Computed values

* Hf₀.₅Zr₀.₅O₂ (polar orthorhombic Pca2₁) doped with Sr on 3.12% of the cation sublattice and charge-balanced by vacancies on 1.56% of O sites, (111) film at +2% biaxial strain, one quasi-random Zr16Hf15SrO63 cell, single domain, axis 1 the long one and 3 along the polarization as counted from fluorite: PBEsol (remark: not checked against measurements) elastic constant C11 291 GPa, elastic constant C22 350 GPa, elastic constant C33 351 GPa, elastic constant C23 111 GPa, elastic constant C13 86 GPa, elastic constant C12 110 GPa
* gas-phase dissociative ionization e⁻ + InH2(NHMe) → InH2 + NHMe⁺ (rearranged) + 2 e⁻: CCSD(T)//ωB97X-D3(BJ) (remark: not checked against measurements) thermodynamic energy threshold E_thr at 0 K 8.99 eV
* dissociative electron capture by gaseous SnOF to give SnF⁻ and atomic oxygen: B2GP-PLYP-D3(BJ)//ωB97X-D3(BJ) (remark: not checked against measurements) thermodynamic energy threshold E_thr at 0 K 2.31 eV
* 1T-HfS₂ (space group P3̄m1), Ru-on-Hf substitution: r2SCAN+rVV10 with HSE06 band edges (remark: such peaks were too low in GaN) free-to-bound emission peak (radiative electron capture, initial q = 0) 0.81 eV
* Si_3≡Si• + F near the HfO₂/Si(001) interface, 0.7 Å into the Si from interface 2, the lower (001) face of Si against HfO2: HSE06 (remark: one site in one model; the site was built around H, so may be tight; a lower structure may be missing; the passivant also bonds to other atoms; not checked against measurements) binding energy referenced to interstitial fluorine 7.9 Å inside the silicon (positive when bound, Fermi level at the silicon valence band edge) 2.80 eV, binding energy with respect to the fluorine interstitial 7.9 Å deep in the silicon (positive when bound) for a Fermi level in the middle of the silicon band gap 2.85 eV, E_bind w.r.t. interstitial F lying 7.9 Å into the Si (εF = E_CBM of Si, positive if exothermic) 2.35 eV
* Hf₀.₅Zr₀.₅O₂, tetragonal, S.G. P42/nmc, 6.25% of cation sites occupied by Ce, clamped to the polar phase's (001) plane at -3% biaxial strain, in its own lowest orientation, one quasi-random Hf15Zr15Ce2O64 cell: r2SCAN+rVV10 (remark: this method missed its lab check) εr^S (static, mean) 44.6, out-of-plane static dielectric constant at fixed strain, with the fourfold axis along the film normal 18.5, smallest principal component of the clamped static dielectric tensor 18.5, intermediate principal value of the clamped static dielectric tensor 50.1, largest principal static dielectric constant at fixed strain 65.0
* reaction Ru(PhEt)(chd)* + O* → Ru(cyclo[CH2CHCHCHCHCH])(PhEt)* + OH* on Ru(10-15), PhEt: ethylbenzene, chd: 1,3-cyclohexadiene: harmonic transition-state theory on RPBE//rev-vdW-DF2 (remark: a bond is so stretched that an adsorbate may be little more than its pieces; the barrier may be far too high, as the path may not begin at the reactant's lowest pose) 200 °C forward rate constant per site at unit coverages, log10(k/s⁻¹) -5.2, 300 °C forward rate constant per site at unit coverages, log10(k/s⁻¹) -2.0, 400 °C forward rate constant per site at unit coverages, log10(k/s⁻¹) 0.2
* a stack of monoclinic HfO2(001) on amorphous SiO2, interface 1: HSE06 (remark: one small model of the interface; this method missed its lab check) valence band offset (VBM of monoclinic HfO2 less that of amorphous SiO2) 0.54 eV, conduction band offset (CBM of amorphous SiO2 less that of monoclinic HfO2) 1.25 eV
* hydroxylated α-Al2O3(0001), with 15.3 bridging OH per nm², ordered monolayer of the silanetriol C10H7F17O3Si (O-H* + R-Si(OH)3 → O-Si(OH)2R* + H2O, R = 1H,1H,2H,2H-perfluorodecyl), 2.56 molecules per nm², 1 per cell: optB88-vdW on rev-vdW-DF2 geometries (remark: not checked against measurements; the silanes aren't cross-linked) ΔE_rxn per molecule (vs uncoated surface + gas, negative if favourable) -1.62 eV
* elementary step *Cp → *cyclo[CCHCHCHCH] + *H on the Ni/Si termination of NiSi(111): rev-vdW-DF2 r(C···H) of the scissile bond in the transition structure 1.87 angstrom, magnitude of the TS imaginary frequency with the slab atoms held fixed 622 cm⁻¹, Q_ads^TS (Bader, net) -1.80 e, E_ZPE(TS) − E_ZPE(IS) -0.17 eV
* SiHI₂* ⟶ SiI₂* + H* at the Si-terminated (011) facet of IrSi (lattice constants b < a < c): harmonic transition-state theory on r2SCAN+rVV10//rev-vdW-DF2 (remark: the same calculation in rev-vdW-DF2 missed its lab check on barriers) log₁₀ of the forward rate constant kf (s⁻¹) at 200 °C 7.9, log₁₀ of the forward rate constant kf (s⁻¹) at 300 °C 8.8, log₁₀ of the forward rate constant kf (s⁻¹) at 400 °C 9.5, log10 of the reverse rate coefficient in s⁻¹ per surface site at 300 °C, for unit coverages of the reacting species 5.1
* rutile TiO₂ STGB with boundary plane (102) and tilt axis [010]: r2SCAN (remark: not checked against measurements; may depend on the cell's size) W_sep (to plain, relaxed crystal faces) 2.91 J/m²